## clean monoclinic HfO2(-111) slab, surface Hf atom (bonded to 6 O, and to Br of the adsorbate; 1.3 Å below the adsorbate-free surface's top heavy atom) beside reacted HBr (split into Br (on Hf) and H (on O)), areal coverage of 0.76 per square nanometer
HSE06 ΔSCF on r²SCAN+rVV10 geometries results
remark: its lab check passed, but had no case like this; its calibration, in a metal, may not carry over; other products may be lower; less sure for a transition metal in a compound
core-level Hf 4f7/2 binding energy (from the vacuum level of the adsorbate-free surface, calibrated to one measured line): 21.62 eV

## RhH(PF3)4* dissociation into RhH(PF3)3* and PF3* on the Al/Rh-terminated RhAl(110) surface
harmonic transition-state theory on RPBE//rev-vdW-DF2 results
log10 of the backward rate constant in s⁻¹ (300 °C, per site at unit coverages): -15.4
log10 of the reaction probability per collision from the gas (300 °C): -18.3

## gas-phase reaction SiMeCl3 + HF → SiMeFCl2 + HCl
PBE0-D3(BJ) results
magnitude of the transition state's imaginary frequency: 302 cm-1
F-H distance in the transition state (breaking bond): 1.048 Å
Si-Cl distance in the transition state (breaking bond): 2.408 Å
Cl-H distance in the transition state (forming bond): 1.656 Å
Si-F distance in the transition state (forming bond): 1.916 Å

## wurtzite-type AlN, (0001) film, -1% biaxial strain, homogeneous polarization switching via the h-BN-like structure
HSE06 on r²SCAN+rVV10 geometries results
remark: not checked against measurements
switching barrier: 514.1 meV per formula unit

## pair of neutral Tc and Hg atoms in vacuum, energetically lowest electronic state obtained
scalar-relativistic r²SCAN results
highest occupied orbital energy (2.6 Å apart): -3.59 eV

## the gas-phase dissociative ionization e⁻ + Ru(CO)3(PF3) → Ru(CO)3⁺ + PF3 + 2 e⁻
r²SCAN-D4//ωB97X-D3(BJ) results
remark: not checked against measurements
thermochemical threshold energy at 0 K: 9.45 eV

## quartz (SiO2) [#154], K–Mg defect pair (K_i–Mg_Si), net charge -1 e
DFT-r2SCAN results
Bader charge of Si (one atom 3.1 Å from the defect's centre): 3.21 e
Bader charge of O (one atom 3.2 Å from the defect's centre): -1.58 e
Bader charge of O (one atom 3.3 Å from the defect's centre): -1.62 e
Bader charge of O (one atom 3.4 Å from the defect's centre): -1.63 e
Bader charge of O (one atom 3.5 Å from the defect's centre): -1.62 e
Bader charge of O (mean over 2 atoms 3.8 Å from the defect's centre): -1.62 e

## CoCp2 adsorbed on a free sheet of graphene, adsorbed as the whole molecule, 0.77 per square nanometre
r²SCAN+rVV10 results
deformation energy of the surface: 0.00 eV
deformation energy of the adsorbate: 0.02 eV
interaction energy of the deformed adsorbate and surface: -0.59 eV
nonlocal dispersion term of the adsorption energy: -0.35 eV